Crystal	Space group	Theory	Theoretical minimum direct band gap with spin-orbit coupling [eV]
orthorhombic Li2CaCdSb2	Pmc2_1, no. 26	r²SCAN	0.80
triclinic Na4SnO4	P-1, no. 2	r²SCAN	2.75
tetragonal Na2CdSnSe4	I-4, no. 82	r2SCAN+rVV10	1.73
RaPb3Se4	Cmmm	r2SCAN+rVV10	0.38
KLiIBr	P3m1	r2SCAN+rVV10	4.64
YAuOTe	Cmme	r²SCAN	0.69
triclinic Zr2Te4O11Br2	P-1, no. 2	r2SCAN+rVV10	3.05
cubic ScMgRhSn	F-43m, no. 216	r²SCAN	1.22
monoclinic SiTe	Cm, no. 8	r2SCAN+rVV10	0.91
CsHg2AlSe4	I222	r2SCAN+rVV10	1.62
orthorhombic Ba2TaN3	Cmcm, no. 63	r²SCAN	1.75
tetragonal Ti2OsPdSb2	I-42d, no. 122	r²SCAN	0.92
monoclinic Na3Cd2SbO6	C2/m, no. 12	r²SCAN	2.29
orthorhombic La3ONTe2	Pnma, no. 62	r2SCAN+rVV10	1.53
cubic Li3TaS4	P-43m, no. 215	r2SCAN+rVV10	3.77
Rb2TlPaTe4	P2/m	r2SCAN+rVV10	0.61
CaYAuSe3	Pnma	r²SCAN	0.55
monoclinic AgICl2	C2/m, no. 12	r2SCAN+rVV10	0.92
orthorhombic Ra3ThTe7	Imm2, no. 44	r2SCAN+rVV10	0.52
Nb2RhIrSn2	Pm	r²SCAN	0.86
TlHgNbBr6	P-31c	r2SCAN+rVV10	0.39
monoclinic NaIr(SO4)2	C2/m, no. 12	r²SCAN	2.22
orthorhombic Tl2AgGeBr5	Cmc2_1, no. 36	r2SCAN+rVV10	2.06
monoclinic Ac2HgS4	C2/m, no. 12	r2SCAN+rVV10	2.56